formula; space group; theory; average Bader charge of Ni [e]; average Bader charge of Zn [e]
Ni3Zn22; C2/m; DFT-r2SCAN; -0.45; 0.06